Simulation summary

When the gas-phase silylation Si(CH3)3(N(CH3)2) + Si2H6 → CH3Si(CH3)2SiH3 + SiH3N(CH3)2 is calculated with transition-state theory with Eckart tunneling on r2SCAN-D4//ωB97X-D3(BJ) (remark: not checked against measurements), the log₁₀[k_∞(100 °C)/(cm³ molec⁻¹ s⁻¹)] is -41.5, the log₁₀[k_∞(200 °C)/(cm³ molec⁻¹ s⁻¹)] is -36.2, the log₁₀[k_∞(300 °C)/(cm³ molec⁻¹ s⁻¹)] is -32.7 and the log₁₀[k_∞(400 °C)/(cm³ molec⁻¹ s⁻¹)] is -30.2.